Computed values

transition-state theory on HSE06-D3(BJ)//r2SCAN+rVV10 gives tetrakis(dimethylamido)hafnium adsorbed on a full inhibitor layer of imidazole (bound by imidazole + OH* → C3H3N2* + H2O; 3.3 per nm²) on amorphous HfO2 with 6.7 OH per nm² (1.19 nm² cell) (remark: not checked against measurements; one patch of a glass that a learned potential made; with estimated vibrations) a Arrhenius activation energy of molecular desorption (250 °C) of 1.46 eV, a log10 of the rate constant of molecular desorption in s⁻¹ (150 °C) of 4.3, a log10 of the rate constant of molecular desorption in s⁻¹ (250 °C) of 7.7 and a log10 of the rate constant of molecular desorption in s⁻¹ (350 °C) of 9.9. transition-state theory on optB88-vdW//r2SCAN+rVV10 gives MoO2Cl2 adsorbed on a full inhibitor layer of aniline (bound by aniline → C6H6N* + ½ H2; 4.0 per nm²), less one molecule per cell, on (0001)-oriented Ru with a (2×2) superstructure of hcp-bound O (one O per four surface Ru atoms) (in-plane cell area 1.76 nm²) (remark: not checked against measurements; with estimated vibrations) a Arrhenius activation energy of molecular desorption (400 °C) of 1.60 eV, a log10 of the rate constant of molecular desorption in s⁻¹ (250 °C) of 1.7, a log10 of the rate constant of molecular desorption in s⁻¹ (400 °C) of 5.2 and a log10 of the rate constant of molecular desorption in s⁻¹ (550 °C) of 7.3. transition-state theory on rev-vdW-DF2//r2SCAN+rVV10 predicts that bis(1-dimethylamino-2-propoxo)nickel adsorbed on methyl-terminated amorphous SiO2 with residual OH (2.8 Si-CH3 and 1.4 OH per nm²), a model of SiOCH (in-plane cell area 1.45 nm²) (remark: not checked against measurements; one patch of a glass that a learned potential made; the slab may have a lower form) has a Arrhenius activation energy of molecular desorption (250 °C) of 1.12 eV, a log10 of the rate constant of molecular desorption in s⁻¹ (150 °C) of 5.5, a log10 of the rate constant of molecular desorption in s⁻¹ (250 °C) of 8.0, a log10 of the rate constant of molecular desorption in s⁻¹ (350 °C) of 9.7 and a log10 of the rate constant of molecular desorption in s⁻¹ (450 °C) of 11.0. transition-state theory on r2SCAN+rVV10 gives (cyclopentadienyl)trimethoxohafnium adsorbed on a full inhibitor layer of butanethiol (bound by BuSH → C4H9S* + ½ H2; 6.1 per nm²), less one molecule per cell, on pristine W(110) (in-plane cell area 1.48 nm²) (remark: not checked against measurements; the reference layer relaxed to a lower form; with estimated vibrations) a Arrhenius activation energy of molecular desorption (250 °C) of 0.61 eV, a log10 of the prefactor of molecular desorption in s⁻¹ (250 °C) of 18.3, a log10 of the rate constant of molecular desorption in s⁻¹ (150 °C) of 11.0 and a log10 of the rate constant of molecular desorption in s⁻¹ (250 °C) of 12.4.